{"compound": "clean Cu(111)", "system": "bis(ethylcyclopentadienyl)ruthenium adsorbed on a full inhibitor layer of hexanethiol (bound by HexSH → C6H13S* + ½ H2; 6.1 per nm²), less one molecule per cell,, 1.48 nm² cell, gas at 10 Pa", "method": "transition-state theory on rev-vdW-DF2//r2SCAN+rVV10", "remark": "not checked against measurements; with estimated vibrations", "log10 of the equilibrium fractional coverage by the intact molecule, ignoring reactions (250 °C)": -10.0}
{"compound": "clean Ru(0001)", "system": "tricarbonyl(trimethylenemethane)ruthenium adsorbed on a full inhibitor layer of butanal (bound by butanal → C4H7O* + ½ H2; 3.8 per nm²), 1.57 nm² cell, gas at 10 Pa", "method": "transition-state theory on r2SCAN+rVV10", "remark": "not checked against measurements; with estimated vibrations", "log10 of the equilibrium fractional coverage by the intact molecule, ignoring reactions (250 °C)": -8.6}
{"compound": "clean W(110)", "system": "WCl5 adsorbed on a full inhibitor layer of acetic acid (bound by AcOH → C2H3O2* + ½ H2; 7.4 per nm²), less one molecule per cell,, 1.48 nm² cell, gas at 10 Pa", "method": "transition-state theory on r2SCAN+rVV10", "remark": "not checked against measurements; each molecule is taken to wait as the bound ion; the adsorbed precursor is ionized, so this holds only at about one per cell; with estimated vibrations", "log10 of the equilibrium fractional coverage by the intact molecule, ignoring reactions (400 °C)": -2.9}
{"compound": "a-Si₃N₄ slab terminated by NH₂ (4.3 nm⁻²) and NH (4.3 nm⁻²)", "system": "1-octanethiol adsorbed, 2.33 nm² cell, gas at 10 Pa", "method": "transition-state theory on optB88-vdW//r2SCAN+rVV10", "remark": "not checked against measurements; one patch of a glass that a learned potential made; the slab has a lower form", "log10 of the equilibrium fractional coverage by the intact molecule, ignoring reactions (250 °C)": -4.1}
{"compound": "amorphous Al₂O₃ surface with an OH density of 7.2 nm⁻²", "system": "MoCl5 adsorbed on a full inhibitor layer of butanoic acid (bound by nPrCOOH + OH* → C4H7O2* + H2O; 4.5 per nm²), 1.11 nm² cell, gas at 10 Pa", "method": "transition-state theory on r2SCAN+rVV10", "remark": "not checked against measurements; one patch of a glass that a learned potential made; the slab has a lower form; with estimated vibrations", "log10 of the equilibrium fractional coverage by the intact molecule, ignoring reactions (400 °C)": -9.3}
{"compound": "amorphous TiO₂ surface with an OH density of 4.1 nm⁻²", "system": "H2O adsorbed on a full inhibitor layer of ethanol (bound by EtOH + OH* → C2H5O* + H2O; 4.1 per nm²), 1.46 nm² cell, gas at 10 Pa", "method": "transition-state theory on optB88-vdW//r2SCAN+rVV10", "remark": "r2SCAN+rVV10 missed its lab check on layers' densities and losses; one patch of a glass that a learned potential made", "log10 of the equilibrium fractional coverage by the intact molecule, ignoring reactions (250 °C)": -5.4}
{"compound": "methylated amorphous SiO₂ with 2.8 Si-CH₃/nm² and 1.4 OH/nm² (model of SiOCH)", "system": "bis(ethylcyclopentadienyl)ruthenium adsorbed on a full inhibitor layer of acetic acid (bound by AcOH + OH* → C2H3O2* + H2O; 0.7 per nm²), 1.45 nm² cell, gas at 10 Pa", "method": "transition-state theory on r2SCAN+rVV10", "remark": "not checked against measurements; one patch of a glass that a learned potential made; the slab may have a lower form; with estimated vibrations", "log10 of the equilibrium fractional coverage by the intact molecule, ignoring reactions (250 °C)": -8.6}
{"compound": "clean Mo(110)", "system": "acetylacetone (enol) adsorbed, 1.12 nm² cell, gas at 10 Pa", "method": "transition-state theory on optB88-vdW//r2SCAN+rVV10", "remark": "not checked against measurements", "log10 of the equilibrium fractional coverage by the intact molecule, ignoring reactions (250 °C)": 0.0}
{"compound": "TiN(111) + 1 ML O (next-layer N sites) + 1/3 ML H (on O)", "system": "tricarbonyl(cycloheptatriene)molybdenum adsorbed, 0.93 nm² cell, gas at 10 Pa", "method": "transition-state theory on r2SCAN+rVV10", "remark": "not checked against measurements", "log10 of the equilibrium fractional coverage by the intact molecule, ignoring reactions (250 °C)": -5.7}
{"compound": "amorphous HfO₂ surface with an OH density of 6.7 nm⁻²", "system": "H2 adsorbed on a full inhibitor layer of trimethoxy(propyl)silane (bound by Si(nPr)(OMe)3 + H* → SiC5H13O2* + CH4O; 2.5 per nm²), 1.19 nm² cell, gas at 10 Pa", "method": "transition-state theory on ωB97M-V//r2SCAN+rVV10", "remark": "r2SCAN+rVV10 missed its lab check on layers' densities and losses; one patch of a glass that a learned potential made; the reference surface relaxed to a lower form", "log10 of the equilibrium fractional coverage by the intact molecule, ignoring reactions (250 °C)": -6.7}
{"compound": "model native oxide of Cu: Cu₂O(100), bridging OH coverage 5.6 per nm²", "system": "bis(dimethylamino)dimethylsilane adsorbed, 1.43 nm² cell, gas at 10 Pa", "method": "transition-state theory on r2SCAN+rVV10", "remark": "not checked against measurements", "log10 of the equilibrium fractional coverage by the intact molecule, ignoring reactions (250 °C)": -5.7}
{"compound": "amorphous Ta₂O₅ surface with an OH density of 4.7 nm⁻²", "system": "tricarbonyl(trimethylenemethane)ruthenium adsorbed on a full inhibitor layer of bis(dimethylamino)dimethylsilane (bound by SiMe2(NMe2)2 + H* → SiC4H12N* + C2H7N; 3.1 per nm²), less one molecule per cell,, 1.27 nm² cell, gas at 10 Pa", "method": "transition-state theory on r2SCAN+rVV10", "remark": "not checked against measurements; one patch of a glass that a learned potential made; the slab has a lower form; with estimated vibrations", "log10 of the equilibrium fractional coverage by the intact molecule, ignoring reactions (250 °C)": -9.4}